Simulation summary

Crystal  Symmetry  Functional  Wavelength of the reflectance dip [nm]  Reflectance R(λ_dip) [%]
ZrTi₂Ir₃  P4/mmm, No. 123  r2SCAN  460  50
SrPtBi₃  Pmn2₁, No. 31  r²SCAN+rVV10  500  47
MgNiCuZn  F-43m, No. 216  r2SCAN  420  47
Hf3Mo2Au  P4/mmm  r2SCAN  500  41
Y₂Pt₄AuGa₃  P-4m2, No. 115  r2SCAN  400  38
Cu₂ZnSnTe₃Se  Cm, No. 8  r²SCAN+rVV10  660  28
BaRh2Ga2  I4/mmm  r2SCAN  530  47
LiRuIn₂  Fm-3m, No. 225  r2SCAN  400  31
Ca₅Mg₃  P4/mmm, No. 123  r2SCAN  420  50
Y₆Zn₂₃C  Fm-3m, No. 225  r2SCAN  540  55
Cu₃Ir₃S₈  R-3m, No. 166  r2SCAN  700  28
Ti₆GeSb₂  P-62m, No. 189  r2SCAN  520  43
T′-La₂PdO₄  I4/mmm, No. 139  r2SCAN  650  12
Sr2PdAuP2  P-6m2  r2SCAN  690  22
CaMgIn₂  Fm-3m, No. 225  r2SCAN  460  46
LaMg6Zn4  P-6m2  r2SCAN  560  65
BaAuSn₂  Cmcm, No. 63  r2SCAN  620  47
Y₆GaAs₂Se₃  C2/m, No. 12  r2SCAN  560  26
Co₇Ni  Fm-3m, No. 225  r2SCAN  470  56
Y₅IrSe₄  I4/mmm, No. 139  r2SCAN  540  21
HfPd₃Zn₂  P-3m1, No. 164  r2SCAN  400  36
ScHf₅P₆  C2/m, No. 12  r2SCAN  600  35
Zn₂Sb  C2/m, No. 12  r2SCAN  480  66
La₄SiAsSe₂  P2/m, No. 10  r²SCAN+rVV10  600  26